DFT results

Within r²SCAN, F_i in a supercell of a-SiO$_2$ between TaN(001) electrode slabs with an added 4.0 O per nm² (d = 1.7 Å from the electrode's outermost plane, interface 1, 8.0×10¹³ cm^-2) (remark: one site in one model) is found to have a number of electrons transferred from the defect to the electrode (Bader) of -0.51, a nearest-neighbour distance of the F atom (F–Ta) of 1.910 Å and a Bader partial charge of F of -0.71 e. Within r2SCAN-D4/SMD//B3LYP-D4, the wet chemical oxidation of the Si-Si bond of SiF$_3$-SiH$_2$SiH$_3$ (Si cluster model) with aqueous H$_2$O$_2$ (stepwise oxidation mechanism, 3 additional explicit waters, etchant concentration 1 mol/L) (remark: this method missed its lab check; in ωB97M-V/SMD it lies below a neighboring minimum, so is no barrier from that side) is found to have a ΔG‡(TS2, H transfer) measured from the separated reactants at 25 °C of 15.2 kJ mol⁻¹. Within r2SCAN ΔSCF, a complex of Sn replacing Ge and Sb replacing Si in zincblende SiGe (an ordered alloy, charge +1, atom: Ge with 3 Si at 2.38 to 2.39 Å and 1 Sb at 2.60 Å, 2.6 Å from the defect) (remark: such values missed their lab check; one k-point can split like atoms by about 0.3 eV) is found to have a ΔE$_B$(Ge 2p) relative to the perfect crystal of 0.51 eV, an initial-state contribution to the Ge 2p core-level shift relative to the perfect crystal of 0.54 eV and a final-state term of the Ge 2p CLS (referenced to the defect-free bulk) of -0.03 eV. Within PBEsol ΔSCF on r2SCAN+rVV10 geometries, a Cl atom (in Cl3Si; bonded to Si) of the adsorbed product of the step SiCl3* → SiCl2* + Cl* (earlier: Si2Cl6 dissociates at its bond to SiCl3; SiCl3 = trichlorosilyl) on bare α-Al2O3(0001) (coverage 0.73 per nm²) (remark: not checked against measurements; the product may have lower forms) is found to have a Cl 2p3/2 core-level shift (CLS) from the line of Cl bound to Si in gas-phase Si$_2$Cl$_6$ of -2.30 eV. Sb at a substitutional site in fcc nickel was studied in RPBE, where its site-projected magnetic moment at the solute, μ$_{solute}$ equals 0.0 μB and its defect-induced change in total magnetic moment equals -2.9 μB. Ga on As's site next to Te on As's site in zinc-blende GaAs (space group F-43m) (charge 0, spin 1/2, about Cs symmetry, nucleus: Ga with 3 As at 2.45 to 2.47 Å and 1 Ga at 2.56 Å, 2.56 Å from the atom with the most spin) was studied in DD-PBE0 on HSE06 geometries (remark: the isotropic part lacks core polarization), where its A$_{iso}$(⁶⁹Ga) equals 406 MHz and its anisotropic part (A∥ − a$_{iso}$)/2 of the ⁶⁹Ga hyperfine interaction equals 60.4 MHz. The band of the bend of OH bonded to Si (mixed with the motion of the slab's own bonds; the lower in wavenumber of 2 such; one mode per cell) at the reacting site after the step O-HfCl3* + N2H4 → O-HfCl2(NHNH2)* + HCl (earlier: HfCl4 binds at O-H and loses Cl as HCl) on (101) surface of α-cristobalite SiO$_2$ with 4.9 Q³ silanols/nm² (1.6 nm² supercell) was studied in rev-vdW-DF2 (remark: such values missed their lab check in r2SCAN+rVV10; the product may have lower forms; less sure, as it couples to atoms that were held), where its ω$_{harm}$ equals 848 cm⁻¹. Within r2SCAN+rVV10, a surface F atom (bonded to Si of the adsorbate; 1.9 Å below the adsorbate-free surface's top heavy atom) beside reacted Si2Cl6 (split into Cl5FSi2 (with F from the slab, on Hf) and Cl (on Hf)) on F-terminated amorphous HfO$_2$ (6.7 F nm⁻²) (coverage = 0.84/nm2) (remark: one small patch, and a learned potential made the glass; the surface is metastable, as it has a lower form; other products may be lower) is found to have a fluorine–silicon bond distance to the adsorbate of 1.60 Å. Within DD-r2SCAN, a complex of an O interstitial and Zr replacing Ga in beta-gallia (ground-state structure at each charge state q) (remark: the pair may not be bound; not checked against measurements) is found to have an Ω$_{rel}$ for q = +2 with E$_F$ at the valence-band maximum of 16.0 Å3 and a ΔV$_{rel}$ (q = +2, E$_F$ = E$_C$) of 30.3 Å3. Ir replacing Zr in monoclinic zirconium oxide (space group P2$_1$/c) (charge -2, spin 1/2, about C1 symmetry, nucleus: Zr with 7 O at 2.06 to 2.29 Å and 1 Ir at 2.83 Å, 2.83 Å from the atom with the most spin) was studied in PBEsol on HSE06 geometries (remark: hardly checked against measurements for such a metal; this charge is never the stable one; the isotropic part lacks core polarization), where its ⁹¹Zr dipolar hyperfine term T (A∥ = a$_{iso}$ + 2T) equals 0.50 MHz. Within DD-r2SCAN, Ge on Si's site next to P on Si's site in beta-Si3N4 (space group P63/m) (net spin 1 μB at charge -2 and 0 μB at charge -3) (remark: it has rearranged away from the named sites; one charge is never the lowest (negative U); the pair isn't bound at some charges) is found to have a configuration coordinate displacement ΔQ for the -2/-3 transition of 2.20 amu^½ Å and a largest atom displacement on changing charge state, -2/-3 of 0.27 Å. Within r²SCAN, S replacing O in hafnium zirconate (space group Pc) (2Hf+1Zr-coordinated O site (mean 2.11 Å), net spin polarization 1 μB in the +3 charge state and 0 μB in the +2 charge state, +3 state taken in its metastable configuration) (remark: one charge is never the lowest (negative U); one charge would lose its carrier to a band; the host itself traps this carrier about as well; this method missed its lab check) is found to have a (3+/2+) defect level above the top of the valence band of -0.13 eV and a (3+/2+) defect level below the bottom of the conduction band of 4.59 eV. rutile TiO2 with 1 Ce for Ti in 16 formula units (stress-free, space group Cm) was studied in DD-PBE0 on r2SCAN+rVV10 geometries (remark: not checked against measurements; the rutile cell can't hold a distortion that may lower it), where its theoretical E$_{gap}$ equals 3.1 eV. A complex of Ti replacing Mg and B replacing Mg in rocksalt magnesia (charge +1, spin 1, about C1 symmetry, nucleus: B with 3 O at 1.39 to 1.40 Å and 3 Mg at 2.40 to 2.46 Å, part of the defect, 3.13 Å from the atom with the most spin) was studied in PBEsol on HSE06 geometries, where its isotropic ¹¹B hyperfine coupling constant equals 16.4 MHz, its A$_{dip}$(¹¹B) (A∥ = A$_{iso}$ + 2A_dip) equals 0.95 MHz, its boron-11 quadrupole coupling constant (QCC) equals 3.04 MHz and its N↑ − N↓ in the atom's Voronoi cell equals 0.033 electrons. a single Cr atom adsorbed at the B step edge (triangular microfacet) of Ru(0001) was studied in PBEsol (remark: the same calculation in r2SCAN+rVV10 missed its lab check on barriers; functionals disagree on its spin), where its activation energy for adatom hopping along the foot of the step equals 0.231 eV and its step-edge crossing barrier for a downward hop, referenced to the adatom at the upper edge equals 0.600 eV. Within rev-vdW-DF2, WBr5 adsorbed on Si-terminated tetragonal WSi2(112) precovered with 5.6 Br per nm² (1.24 nm² cell) (remark: the surface itself rearranges; the layer rearranges into a higher form than its reference, and a lower one may exist; the layer has a lower arrangement that the search missed) is found to have a net atoms-in-molecules (AIM) charge of the adsorbate of -0.30 e, a change in surface work function after adsorption of -0.05 eV and a wavenumber of the stiffest harmonic adsorbate mode of 278 cm⁻¹. A complex of a Si interstitial and Sb at a substitutional site in elemental silicon-I (total magnetization (μB): 0 for q = +3, 1 for q = +2, metastable minimum for q = +2) was studied in r²SCAN (remark: the pair isn't bound at some charges; such values missed their lab check), where its E(q = +3, R$_{eq}$ of q = +2) − E(q = +3, R$_{eq}$ of q = +3) equals 0.34 eV, its Huang–Rhys factor for lattice relaxation after the charge-state change +2 → +3, evaluated in charge state +3 equals 17, its ħω_eff, charge state q = +3, along the +3/+2 configuration coordinate equals 20 meV, its E(q = +2, R$_{eq}$ of q = +3) − E(q = +2, R$_{eq}$ of q = +2) equals 0.20 eV, its Huang–Rhys factor for lattice relaxation after the charge-state change +3 → +2, evaluated in charge state +2 equals 10 and its ħω_eff, charge state q = +2, along the +3/+2 configuration coordinate equals 19 meV. interstitial H near the interface of amorphous Al2O3 on ZnO(11-20) (amorphous Al$_2$O$_3$ layer, 4.2 Å away from interface 2, bonded to 1 oxygen when the charge is +1 and to 1 aluminum when it is -1) was studied in HSE06 (remark: one site in one model), where its total spin magnetisation in charge state -1 equals 0.00 μB, its distance from the H atom to its nearest bonded neighbor, Al, in the -1 charge state equals 1.612 Å and its IAO-based partial atomic charge on H at total charge -1 equals -0.26 e. A complex of a H interstitial and Si replacing Y in cubic yttrium(III) oxide (space group Ia-3) (charge +1, spin 1/2, on the Y site with 6 O at a mean 2.28 Å, about C1 symmetry, nucleus: O with 1 H at 1.00 Å and 3 Y at 2.26 to 2.37 Å, 3.1 Å from the atom with the most spin) was studied in r2SCAN on HSE06 geometries (remark: this charge is never the stable one), where its ¹⁷O C$_Q$ equals -6.78 MHz and its N↑ − N↓ in the atom's Voronoi cell equals 0.091 electrons. Within RPBE on rescaled r2SCAN geometries, a self-supporting film (orientation (001), thickness 1.19 nm) of dimolybdenum nitride (space group I4$_1$/amd) (18-layer slab) (remark: this method missed its lab check on elements' work functions) is found to have a work function of 3.52 eV. The etch step Cl2(g) → Cl (on a further Ge) + Cl (on the site's neighbour Ge), with the surface's Ge-Ge and Ge-Ge parted, and Ge-H formed (the first reaction of Cl2 near the Ge-Ge back bond of (*Ge)3GeH) on Ge(111), with one H on each top Ge atom (1.25 nm² cell) was studied in rev-vdW-DF2//r2SCAN+rVV10 (remark: r2SCAN+rVV10 missed its lab check on barriers; a lower path may exist; another bond may react more easily), where its E(TS) − E(adsorbed reactants) equals 0.25 eV, its E(TS) − E(separated reactants) equals -0.08 eV, its backward activation energy E$_a$,b equals 1.05 eV and its effective barrier (largest energy rise from an earlier to a later state along the pathway) equals 0.25 eV. Within ωB97X-D3(BJ), the gas-phase reaction Hf(MeCp)2(CH3)2 + SiF(OH)(OSiH3)2 → Hf(OSiF(OSiH3)2)(MeCp)2(CH3) + CH4 (second reactant: a molecular model of a silanol beside a fluoride; surface modeled: silica) is found to have an activation entropy at 298 K and 1 bar relative to the separated reactants on the singlet surface of -232.0 J/(mol K) and a change in zero-point energy on going from the free reactants to the singlet transition state of 5.7 kJ mol⁻¹. A free-standing 1.67 nm diameter [110] nanowire of Rh (space group Fm-3m) (43 atoms per repeat, 300 K, current along the wire) was studied in RPBE on rescaled r2SCAN geometries (remark: not checked against measurements; functionals differ widely on its moments), where its ballistic Landauer conductance equals 44.7 G₀, its Sharvin conductance per unit area equals 1.54 ×10¹⁵ S/m², its ballistic conductance per unit area relative to bulk equals 0.679 and its electrical conductivity normalized to the bulk value for the same constant relaxation time equals 0.397. Within rev-vdW-DF2, Si$_2$H$_6$ on N(CH$_3$)$_2$/Mo(321) at a precoverage of 3.6 N(CH$_3$)$_2$/nm² (1.11 nm² surface supercell) (remark: this method missed its lab check on clean surfaces; an adsorbed state may be short-lived; only a state on top of the layer, and a chemisorbed one may have been missed; it may split as it lands) is found to have an E$_{ads}$ (negative if bound) of -0.28 eV. The recoil ejection of Pt from the surface of clean (111)-oriented platinum surface (7.781 eV of kinetic energy imparted along the outward normal to the outermost Pt, bound to the surface by 9 Pt–Pt bonds, 0.80 nm² supercell at 0 K, one MD run) was studied in r2SCAN molecular dynamics, where its magnetization integrated over the atomic spheres of the Pt at 204.23 fs equals 1.37 μB and its magnetization integrated over the atomic spheres of the Pt at 270.23 fs equals 1.52 μB. Within r2SCAN-D4/SMD//B3LYP-D4, the aqueous-phase attack of the OH⁻ ion that cleaves the Si–N bond of SiF$_3$-NHSiH$_3$ (a cluster representing silicon nitride) (microsolvated with 1 extra H2O, 1 mol·L⁻¹ etchant, associative (via adduct)) (remark: this method missed its lab check; with so few waters the separated reactants lie too high, so the etchant seems too reactive) is found to have a ΔG of the reactant complex vs. separated reactants (25 °C) of -29.0 kJ mol⁻¹, a ΔG‡(TS1) relative to separated reactants (Si–O formation + 2 H transfers, 25 °C) of 9.5 kJ mol⁻¹, a Gibbs energy of the addition intermediate at 25 °C measured from the isolated reactants of -103.2 kJ mol⁻¹, a Gibbs free energy ΔG at 25 °C of the second transition state, involving cleavage of the Si–N bond and 2 hydrogen transfers, referenced to infinitely separated reactants of -43.6 kJ mol⁻¹ and a G$_{rel}$ of the product complex (25 °C, reference: infinitely separated reactants) of -121.4 kJ mol⁻¹. A complex of N replacing O and Ag replacing Zn in zincite (zinc(II) oxide) (charge -1, spin 1/2, about C3v symmetry, nucleus: O with 4 Zn at 1.95 to 2.02 Å, 3.08 Å from the atom with the most spin, mean of 3 alike) was studied in HSE06, where its local p-channel spin population (PAW-sphere projection) equals 0.014 electrons. Ti-O bond breaking by HF(aq) in TiO$_2$ modeled as a Ti(OH)$_2$F-OTi(OH)$_3$ cluster (with 3 extra explicit water molecules and 1 M etchant, route where the new group first attaches to the metal) was studied in r2SCAN-D4/SMD//B3LYP-D4 (remark: this method missed its lab check; includes the metal's uptake of water; the metal may hold too few waters; forms with a further bridge, which can be much lower, were left out), where its ΔG of the reactant complex vs. separated reactants (25 °C) equals -12.6 kJ mol⁻¹, its Gibbs free energy change at 25 °C from the separated reactants to transition state 1 (Ti-F bond-forming step) equals -4.8 kJ mol⁻¹, its ΔG(separated reactants → intermediate) at 25 °C, with the bond still intact and a new ligand other than water on the metal equals -51.9 kJ mol⁻¹, its ΔG of TS2 vs. separated reactants (Ti–O cleavage, 25 °C) equals 5.9 kJ mol⁻¹ and its G$_{rel}$ of the product complex (25 °C, reference: infinitely separated reactants) equals -27.1 kJ mol⁻¹. Within HSE06, an N vacancy near the interface of Si$_3$N$_4$ on polar GaN surfaces (interface 1, GaN (0001) (Ga face)/amorphous Si$_3$N$_4$, d = 1.5 Å into the Si$_3$N$_4$) (remark: one site in one model; a metastable level; the defect moves or rebonds away from this site; this method missed its lab check) is found to have a thermodynamic charge-state transition energy (+1/0) from the valence band top of GaN of 2.58 eV and a thermodynamic charge-state transition energy (0/-1) from the valence band top of GaN of 2.03 eV. the overall deposition reaction WOF$_4$(g) + 3 HCOOH(g) → W(s) + 3 CO$_2$(g) + H$_2$O(g) + 4 HF(g) was studied in optB88-vdW//rev-vdW-DF2 (remark: this method missed its lab check, putting depositions too far uphill), where its electronic energy change of the reaction, ΔE equals 2.41 eV, its reaction Gibbs energy at 200 °C with all gaseous species at partial pressures of 1 bar equals -0.15 eV, its reaction Gibbs energy at 300 °C with all gaseous species at partial pressures of 1 bar equals -0.65 eV and its reaction Gibbs energy at 400 °C with all gaseous species at partial pressures of 1 bar equals -1.16 eV. the rock-salt phase of Al$_{0.75}$Sc$_{0.25}$N containing 4.17 at.% Ca (cation basis) and 4.17 at.% O (anion basis) (zero pressure, one Al$_{34}$Sc$_{12}$Ca$_2$N$_{46}$O$_2$ SQS) was studied in HSE06 on r2SCAN+rVV10 geometries (remark: this method missed its lab check), where its theoretical E$_{gap}$ (counting any defect levels) equals 3.0 eV. Within HSE06+D3(BJ), an O vacancy in the near-interface region of amorphous SiO$_2$ on a single MoS$_2$ layer (2-coordinated site (all Si) in amorphous SiO$_2$, 7.5 Å away from interface 1) (remark: one site in one model; shallow levels aren't counted) is found to have an energetically favoured defect charge q throughout the energy gap of single-layer MoS$_2$ of 0.00 e.